Crystal; Symmetry; Functional; E_f [eV/atom]
Ti3Zn3O; Fd-3m; r2SCAN; -1.03
tetragonal Au2Al2Bi; I4/mmm; r2SCAN; -0.22
YAm2TaO6; P21/c; r2SCAN; -3.31
hexagonal MnRh3Ge2; P63/mmc; r2SCAN; -0.49
monoclinic Bi2ZnO4; C2/m; r2SCAN; -1.32
tetragonal Sc2Cu3Ag; P4mm; r2SCAN; -0.24
hexagonal C4H12BrP; P63mc; r2SCAN+rVV10; -0.29
triclinic TeSeF; P-1; r2SCAN+rVV10; -0.83
monoclinic Sc6GaP2S3; C2/m; r2SCAN; -1.74
trigonal Ti3FeCo2; P-3m1; r2SCAN; -0.35
Zr6IrPd5; Immm; r2SCAN; -0.66
Ni2HfSe3; P21/m; r2SCAN+rVV10; -0.78